Calculated properties

pristine W(110), inhibitor layer of benzenethiol (bound by PhSH → C6H5S* + ½ H2), 1.48 nm² supercell by r2SCAN+rVV10 (remark: this method missed its lab check on layers' densities and losses) → saturated surface coverage, with filling stopped when sites run out or the energy gain per further molecule is more than 2.0 eV below that of the first 2.0 molecules per nm²
pristine Cu(111), tricarbonyl(trimethylenemethane)ruthenium adsorbed on a full inhibitor layer of 1,3-diisopropylimidazol-2-ylidene (bound by IiPr → IiPr*; 1.3 per nm²), supercell area 1.48 nm², p_gas = 10 Pa by transition-state theory on optB88-vdW//r2SCAN+rVV10 (remark: not checked against measurements; with estimated vibrations) → log10 of the equilibrium site occupancy (fraction of sites) by the intact molecule at 250 °C, neglecting reactions -8.3
amorphous HfO2 surface bearing 6.7 OH groups per nm², reaction Hf(NMe2)4 → HfC8H24N4(H)* (in which the surface's O-H bond parts, with what it took from the surface in brackets; Hf(NMe2)4 = tetrakis(dimethylamido)hafnium) at a full inhibitor layer of 1,2-ethanedithiol (bound by ethanedithiol + OH* → C2H5S2* + H2O; 3.3 per nm²), 1.19 nm² supercell by HSE06-D3(BJ)//r2SCAN+rVV10 (remark: not checked against measurements; one patch of a glass that a learned potential made) → energy of the transition state with respect to the separated reactants -0.51 eV, energy barrier with respect to the adsorbed state 0.40 eV
amorphous SiO2 surface bearing 4.1 OH groups per nm², reaction O-H* + Cu(hfac)2 → O-Cu(hfac)* + Hhfac (Cu(hfac)2 = bis(hexafluoroacetylacetonato)copper), 2.90 nm² supercell by HSE06-D3(BJ)//r2SCAN+rVV10 (remark: r2SCAN+rVV10 missed its lab check on barriers; one patch of a glass that a learned potential made; the slab has a lower form) → energy barrier with respect to the adsorbed state 0.93 eV, energy of the transition state with respect to the separated reactants -0.34 eV
pristine Ru(0001), dicobalt hexacarbonyl tert-butylacetylene adsorbed on a full inhibitor layer of aniline (bound by aniline → C6H6N* + ½ H2; 1.9 per nm²), 1.57 nm² supercell by r2SCAN+rVV10 (remark: not checked against measurements) → molecular ΔE_ads (negative for binding) -1.17 eV
bare TiN(100) slab, bis(ethylcyclopentadienyl)ruthenium adsorbed on a full inhibitor layer of ethanethiol (bound by EtSH → C2H5S* + ½ H2; 5.0 per nm²), 1.78 nm² supercell by transition-state theory on r2SCAN+rVV10 (remark: not checked against measurements; with estimated vibrations) → log10(k_des/s⁻¹) for molecular desorption at 150 °C 11.9
amorphous Si3N4 with 4.3 NH2 and 4.3 NH per nm², carrying the product of N-H* + MoCp2H2 → N-MoH2(C5H5)* + CpH, reaction MoH2(C5H5)* + H2 → MoH3* + CpH, 1.16 nm² supercell by ωB97M-V//r2SCAN+rVV10 (remark: not checked against measurements; a lower path may exist; includes a rearrangement of the surface; its edge-sharing tetrahedra may be unusually reactive; one patch of a glass that a learned potential made; the slab has a lower form) → energy barrier with respect to the adsorbed state 0.80 eV